Simulation summary

Calculations on perovskite CsCdF3 (biaxially strained by -2.4% in the (001) plane, cell otherwise fixed) with PBE yield an effective mass of electrons of 0.41 m₀.
With PBEsol, we obtain for a 2D slab of Mo1 Te2 (uniaxially strained in-plane by +0.8%, normal to a shortest lattice vector) an effective mass of electrons of 0.55 m₀.
With PBE, we obtain for ordered Sn0.2Si0.8C (I-4m2) ([100], [001] shear strain component = +3.6%) an effective mass of electrons of 0.30 m₀.
With PBE+D3(BJ), we obtain for ordered K0.5Na3.5B2O5 (P1) an effective mass of electrons of 0.52 m₀.
Calculations on alpha-NaS (P-62m) (+0.8% biaxial strain in the (0001) plane) with PBE yield an effective mass of electrons of 0.38 m₀.
Calculations on Al2 B1 Ga1 N4 (Fmm2) with mBJ yield an effective mass of electrons of 0.46 m₀.
Calculations on Al1 O6 Sc2 Y1 (R3) with PBE (remark: doubtful) yield an effective mass of electrons of 1.81 m₀.
With rSCAN, we obtain for Al5 B1 P6 (Cm) an effective mass of electrons of 0.39 m₀.
Calculations on O6 Si2 Zr1 (C222) with PBE yield an effective mass of electrons of 0.64 m₀.
With PBE, we obtain for Cu2 K1 Se4 V1 (Ama2) (remark: doubtful) an effective mass of electrons of 2.87 m₀.
Calculations on Ga1 In1 O3 (Cm) (+1.5% uniaxial strain parallel to [010]) with PBEsol yield an effective mass of electrons of 0.18 m₀.
With rev-vdW-DF2, we obtain for SnGeO2 (Cmc21) an effective mass of electrons of 0.45 m₀.
Calculations on Ag1 Bi1 Br6 Cs2 (Fm-3m) (uniaxial strain ∥ [111]: -2.25%, transverse dimensions constant) with GLLB-SC (remark: doubtful) yield an effective mass of electrons of 0.29 m₀.
With PBE, we obtain for ordered CdS0.5Se0.5 (P3m1) (+1.6% equibiaxial strain in (10-10)) an effective mass of electrons of 0.08 m₀.
Calculations on Ag2 C1 O3 (C2/m) (at 5 GPa) with r²SCAN yield an effective mass of electrons of 0.49 m₀.
With PBE, we obtain for Ag2LiScCl6 (Fm-3m) an effective mass of electrons of 0.37 m₀.
Calculations on ordered Hg0.2Zn0.8Se0.8Te0.2 (Imm2) (+2.4% equibiaxial strain in (001)) with r²SCAN yield an effective mass of electrons of 0.08 m₀.
Calculations on ScInGa2O6 (R3) with mBJ yield an effective mass of electrons of 0.40 m₀.
With GLLB-SC, we obtain for Cd3 Mg3 Se1 Te5 (P3m1) an effective mass of electrons of 0.17 m₀.
Calculations on Mg2CdZn3O6 (P3m1) with rSCAN yield an effective mass of electrons of 0.26 m₀.
Calculations on In1 N3 Sc2 (P-3m1) (+2% uniaxial strain parallel to [0001]) with LDA yield an effective mass of electrons of 0.50 m₀.
With PBEsol, we obtain for Al1 As2 Ga2 Sb1 (Cm) (-1% equibiaxial strain in (001)) an effective mass of electrons of 0.05 m₀.
With PBE, we obtain for Cu2 O2 Pb1 (C2/c) an effective mass of electrons of 0.43 m₀.
Calculations on Al1 La2 Lu1 O6 (Pm) with PBE yield an effective mass of electrons of 0.58 m₀.
Experiment gives Ga1 In1 O4 Zn1 (amorphous) an electron mass of 0.34 m_e. With RPBE, we obtain for Ga1 In1 O4 Zn1 (R3m) an effective mass of electrons of 0.19 m₀.
Calculations on Bi4 I1 O4 P1 (C2/m) (-0.75% equibiaxial strain in (001)) with revPBE+D3(BJ) (remark: doubtful: the gap is so narrow that the bands may be inverted) yield an effective mass of electrons of 0.14 m₀.
With PBEsol, we obtain for Ca1 Cd2 O4 Zn1 (Amm2) an effective mass of electrons of 0.14 m₀.
Calculations on ordered SnS0.5Se1.5 (P-3m1) (biaxially strained by +1% in the (0001) plane, cell otherwise fixed) with LDA yield an effective mass of electrons of 0.33 m₀.
Experimentally, unstrained PbSe (Fm-3m) has an electron mass of 0.3 m_e (density-of-states). Calculations on rock-salt PbSe (+1.6% equibiaxial strain in (001)) with PBE yield an effective mass of electrons of 0.14 m₀.
With PBEsol, we obtain for MgCdSn2P4 (I-4) (+3% biaxial strain in the (001) plane) an effective mass of electrons of 0.08 m₀.
Calculations on Al1 F3 (R-3c) (with the lattice vectors of CrF3) with PBE yield an effective mass of electrons of 0.54 m₀.
Calculations on Ge1 O4 Ti1 (Pmn2_1) (with the lattice vectors of SnGeO4) with RPBE yield an effective mass of electrons of 0.44 m₀.